* Hf3ZrSe5Te3 (Pm): PBE+D3(BJ) unit cell dimension a 6.530 Å, unit-cell parameter b 3.789 Å, c-axis length 12.62 Å
* V2N (I41/amd), (110) surface, 5.6 Å film: WC density of states N(E) averaged over approximately E$_F$ ± 0.2 eV 1.047 states/eV per atom
* ordered Sn$_{0.5}$Ge$_{0.5}$S (Pmc2$_1$, #26), sheet, 1-layer: HSE06@PBE (remark: doubtful) E$_{vac}$ − E$_{CBM}$ 3.3 eV
* SnGe4SeTe4 (R3m), (11-20) surface, 4.2 Å film: DFT (PBEsol) surface energy per unit area 0.3 J/m^2
* GaInCu$_2$O$_4$ (P$\bar{3}$m1, #164): MACE-MPA-0+D3(BJ) (machine-learned potential) E$_{form}$ -1.3 eV/atom
* In$_3$P$_2$As (P3m1, #156): DFT (PBEsol) calculated HOMO-LUMO energy gap ΔE$_{HL}$ 0.150 eV
* Zr$_3$S$_4$Se$_2$ (C2/m, #12): PET-OMat-S+D3(BJ) (machine-learned potential) maximum zone-centre vibrational frequency of the computational cell 322.9 cm⁻¹
* zinc telluride (ZnTe) (Imm2, #44), neutral vacancy on the Te sublattice, (110)-oriented, in-plane biaxial strain of -3%, supercell size 32 atoms: DFT (PBE) mean radial shift ⟨Δr⟩ of the defect's first neighbours (negative if inward) -0.146 Å, largest displacement magnitude among host-lattice atoms 0.875 Å
* ScInAl2N4 (P2/m): SevenNet-0 (machine-learned potential) Hill-averaged shear modulus G$_H$ 107.3 GPa, E$_{VRH}$ 274.3 GPa
* ScGe$_2$SbTe$_5$ (P3m1, #156), neutral vacancy on the Sb sublattice, 36-atom supercell: r2SCAN+rVV10 mean radial shift ⟨Δr⟩ of the defect's first neighbours (negative if inward) -0.068 Å, largest displacement magnitude among host-lattice atoms 0.254 Å
* Sn$_3$Ti$_2$Se$_{10}$ (C2/m, #12): PBE+D3(BJ) V/N 24 Å³ per atom
* HgV$_6$Ge (Pm$\bar{3}$, #200), neutral antisite Ge on the Hg sublattice, 32-atom supercell: DFT (PBEsol) (remark: doubtful) density of states N(E) averaged over approximately E$_F$ ± 0.4 eV 1.276 states/eV per atom, electron spin polarization in an energy window around E$_F$ -1.41 %, cell spin magnetic moment 1.048 μ_B
* barium iron niobate (Ba$_2$FeNbO$_6$) (P4/mmm, #123), N atom occupying an O lattice site (next to 2 Nb), 8.33% N-doped: DFT (PBEsol) density of states N(E) averaged over approximately E$_F$ ± 0.4 eV 0.222 states/eV per atom, electron spin polarization in an energy window around E$_F$ -33.43 %, cell spin magnetic moment 7.225 μ_B, max. atomic spin moment m$_s$ 3.041 μ_B
* Cd4Zn2SSe5 (P3m1): mBJ calculated largest E$_g$ near the Fermi energy 2.076 eV, calculated HOMO-LUMO energy gap ΔE$_{HL}$ 2.076 eV
* TaZrTe$_4$ (P$\bar{3}$m1, #164), Sb atom occupying a Ta lattice site, 1 out of 4: DFT-LDA (remark: doubtful: it includes the strain energy of another functional's geometry) substitution energy 1.4 eV
* ordered Mg$_{0.5}$Zn$_{0.5}$O (P$\bar{4}$m2, #115): DFT (PBEsol) unit cell dimension a 3.250 Å, c-axis length 4.485 Å